Simulation summary

| Crystal | Symmetry | Theory | Result |
|---|---|---|---|
| trigonal TiRe<sub>3</sub>S<sub>5</sub>Te<sub>3</sub> | P3m1 | DFT-PBEsol | average DOS within approximately ±0.4 eV of the Fermi level 0.805 states/eV per atom |
| monoclinic Sn<sub>2</sub>Ge<sub>4</sub>Si<sub>3</sub>C<sub>3</sub> | Cm | optPBE-vdW | average DOS within approximately ±0.4 eV of the Fermi level 0.179 states/eV per atom; mixing energy relative to Ge<sub>2</sub>SiC and Sn<sub>2</sub>SiC in the P3m1 structure 11.08 meV per atom |
| trigonal Pb<sub>3</sub>FeNb<sub>2</sub>O<sub>9</sub> | P-3m1 | MS0 | average DOS within approximately ±0.4 eV of the Fermi level 0.126 states/eV per atom; spin polarisation of the electronic states near the Fermi level -80.42 %; highest spin magnetic moment among all atomic sites 3.771 μ_B |
| Rh3ZnGa2 | P4/mmm | optB86b-vdW | average DOS within approximately ±0.4 eV of the Fermi level 0.241 states/eV per atom |
| orthorhombic Sc<sub>6</sub>LiCd<sub>2</sub>Ga<sub>3</sub> | Immm | DFT-PBEsol | average DOS within approximately ±0.4 eV of the Fermi level 0.729 states/eV per atom; VRH shear modulus G 43.08 GPa; polycrystalline Young's modulus (Hill) 108.6 GPa; Γ-point frequency of the computational cell's topmost phonon branch 368.7 cm⁻¹; mixing energy relative to Sc<sub>2</sub>CdGa and Sc<sub>2</sub>LiGa in the Fm-3m structure -10.01 meV per atom; Poisson's ratio from the Hill-averaged bulk and shear moduli 0.261 |
| tetragonal Ta<sub>2</sub>MoAlN<sub>2</sub> | P4/nmm | DFT (r2SCAN) | average DOS within approximately ±0.4 eV of the Fermi level 0.290 states/eV per atom |
| monoclinic ordered YHf<sub>0.75</sub>Zr<sub>0.25</sub>Sb | C2/m | r2SCAN+rVV10 | average DOS within approximately ±0.4 eV of the Fermi level 0.880 states/eV per atom; mixing energy relative to YZrSb and YHfSb in the I4/mmm structure -0.384 meV per atom |
| tetragonal ordered Ta<sub>1.25</sub>Nb<sub>0.75</sub>Se | I4mm | BEEF-vdW | average DOS within approximately ±0.4 eV of the Fermi level 0.607 states/eV per atom; mixing energy relative to Ta<sub>2</sub>Se and Nb<sub>2</sub>Se in the P4/nmm structure -28.81 meV per atom |